Computed values

4H-SiC (space group P63mc), F on C's site, on the quasi-cubic site of C, net spin 1 μB at charge +2 and 0 μB at charge +1
functional: HSE06 hybrid DFT
remark: one charge is never the lowest (negative U); such energies were too low in their lab check
vertical emission energy if radiative (electron capture at charge +2): 1.40 eV
vertical photoionization energy (hole release from charge +2): 1.74 eV

HfZrO4 (space group Pc), vacancy of Zr, net spin 1 μB at charge -1 and 0 μB at charge -2
functional: HSE06 hybrid DFT
remark: the host also self-traps holes; such energies were too low in their lab check
vertical emission energy if radiative (hole capture at charge -2): 0.38 eV
vertical photoionization energy (hole release from charge -1): 3.46 eV

m-HfO₂, carbon interstitial defect, total spin moment of 0 μB in the +4 charge state and 1 μB in the +3 charge state, with a metastable structure in the +4 charge state
functional: HISS
remark: one charge is never the lowest (negative U); such values missed their lab check
vertical emission energy if radiative (electron capture at charge +4): 1.38 eV
vertical photoionization energy (electron release from charge +3): 5.99 eV

diamond cubic Si (space group Fd-3m), interstitial Zn, net spin 1 μB at charge +1 and 0 μB at charge 0
functional: HISS
remark: such values missed their lab check
vertical emission energy if radiative (electron capture at charge +1): 0.44 eV
vertical photoionization energy (electron release from charge 0): 0.46 eV
vertical emission energy if radiative (hole capture at charge 0): 0.96 eV
vertical photoionization energy (hole release from charge +1): 0.98 eV